Simulation summary

r2SCAN+rVV10 run on P63/mmc MoS2(0001) on P41212 SiO2(101) finished: minimum atom–atom distance between film and substrate = 1.61 Å, interfacial dipole = -1.94 eV
HSE06 + SOC run on In₀.₄₃₇₅Ga₀.₅₆₂₅As₀.₂₅P₀.₇₅/In₀.₄₃₇₅Al₀.₅Ga₀.₀₆₂₅As₀.₆₈₇₅P₀.₃₁₂₅ heterojunction (substrate: In₀.₃₇₅Al₀.₆₂₅As(001)) finished: conduction band offset Ec(In₀.₄₃₇₅Al₀.₅Ga₀.₀₆₂₅As₀.₆₈₇₅P₀.₃₁₂₅) − Ec(In₀.₄₃₇₅Ga₀.₅₆₂₅As₀.₂₅P₀.₇₅) = 0.269 eV, valence band offset Ev(In₀.₄₃₇₅Ga₀.₅₆₂₅As₀.₂₅P₀.₇₅) − Ev(In₀.₄₃₇₅Al₀.₅Ga₀.₀₆₂₅As₀.₆₈₇₅P₀.₃₁₂₅) = 0.149 eV, calculated energy gap of In₀.₄₃₇₅Ga₀.₅₆₂₅As₀.₂₅P₀.₇₅ = 1.31 eV, calculated energy gap of In₀.₄₃₇₅Al₀.₅Ga₀.₀₆₂₅As₀.₆₈₇₅P₀.₃₁₂₅ = 1.73 eV
r2SCAN+rVV10 run on Im-3m Li(100) on P63/mmc Ta3AlC2(0001), fit 2 finished: ideal work of separation = 2.23 J/m2, minimum atom–atom distance between film and substrate = 2.90 Å, Φ(Li) − Φ(Ta₃AlC₂) = -2.06 eV
r2SCAN+rVV10 with HSE06 band edges run on orthorhombic Si₂CN₄(100)/cubic CsBr(110) heterojunction finished: valence band offset Ev(Si₂CN₄) − Ev(CsBr) = -0.596 eV, conduction band offset Ec(Si₂CN₄) − Ec(CsBr) = -0.394 eV
r2SCAN+rVV10 with HSE06 band edges run on rhombohedral RhF₃(112̄0)/monoclinic ZrO₂(110) heterojunction finished: valence band offset Ev(RhF₃) − Ev(ZrO₂) = 0.248 eV, conduction band offset Ec(RhF₃) − Ec(ZrO₂) = -1.75 eV
r2SCAN+rVV10 with HSE06 band edges run on hexagonal NiAs(101̄0) contact on trigonal Te(101̄0) (remark: this method failed a lab check: a barrier's change between two metals on one substrate) finished: Schottky barrier height for electrons = 0.365 eV, Schottky barrier height for holes = 0.0464 eV
DFT (r2SCAN) run on TiCrC2 (P63/mmc) finished: minimum matching area A_min on diamond(001) for a misfit tolerance of 2% = 51 Å², epitaxial strain on diamond(001) (best simple lattice match) = 14.4 %
DFT (r2SCAN) run on VNi₉Al₂ intermetallic (P4/mmm) finished: bulk modulus = 216 GPa
r2SCAN+rVV10 with HSE06 band edges run on tetragonal AlInAs₂(100) [zincblende (110)]/trigonal B₂O₃(011̄1) heterojunction finished: valence band offset Ev(AlInAs₂) − Ev(B₂O₃) = 3.85 eV, conduction band offset Ec(AlInAs₂) − Ec(B₂O₃) = -3.27 eV
r2SCAN+rVV10 run on orthorhombic CdP₂(100) with a rhombohedral CaCO₃(101̄4) overlayer finished: ideal work of separation = 0.601 J/m2, minimum atom–atom distance between film and substrate = 2.31 Å, interfacial dipole = -0.437 eV
r2SCAN+rVV10 run on Fm-3m Pt(100) on P4/nmm BiOBr(001), fit 2 finished: minimum atom–atom distance between film and substrate = 2.61 Å, interfacial dipole = 1.03 eV
r2SCAN+rVV10 run on monolayer ZrS3 on Cr(110) (remark: the sheet didn't stay whole) finished: unrelaxed W_sep = 5.26 J/m2, monolayer–substrate separation = 1.76 Å, WF of the contact = 5.05 eV, vacuum level (VL) shift due to the added sheet = -0.402 eV
r2SCAN+rVV10 with HSE06 band edges run on P63mc AlN(11-20) on Pm-3m K3AuO(110) finished: valence band offset Ev(AlN) − Ev(K₃AuO) = -3.20 eV, conduction band offset Ec(AlN) − Ec(K₃AuO) = 1.04 eV
r2SCAN+rVV10 with HSE06 band edges run on orthorhombic GdScO₃(001)/tetragonal CuInSe₂(110) heterojunction (remark: 4f levels left out) finished: valence band offset Ev(GdScO₃) − Ev(CuInSe₂) = -1.91 eV, conduction band offset Ec(GdScO₃) − Ec(CuInSe₂) = 3.63 eV
r2SCAN+rVV10 with HSE06 band edges run on rhombohedral InSe(0001)/tetragonal AlInP₂(100) [zincblende (110)] heterojunction finished: valence band offset Ev(InSe) − Ev(AlInP₂) = 0.0504 eV, conduction band offset Ec(InSe) − Ec(AlInP₂) = -1.01 eV
r2SCAN+rVV10 with HSE06 band edges run on L12 NbRh₃(110) contact on scheelite-type CaZnF₄(101), fit 2 (remark: this method failed a lab check: a barrier's change between two metals on one substrate) finished: Schottky barrier height for electrons = 1.76 eV, Schottky barrier height for holes = 6.06 eV